(110) orthorhombic Ba2InGaO5 surface (space group Imma), top layer a half layer of InO, then Ba, from the bulk band edges | HSE06 hybrid DFT | IP: 4.68 eV
(001) tetragonal AgAl5Se8 surface (space group P-42m), top layer a half layer of Ag, then 2 Se, from the bulk band edges | HSE06 hybrid DFT | IP: 5.64 eV